chalcopyrite BeSiAs2 (I-42d) by AMSET (on r2SCAN's bands) => electron mobility μ<sub>n</sub> in the solar cell 999.5 cm2/V·s, hole mobility μ<sub>p</sub> in the solar cell 721.7 cm2/V·s
RuCdBa<sub>2</sub>O<sub>6</sub> (Fm-3m, cubic) by r²SCAN => formation enthalpy -1.99 eV per atom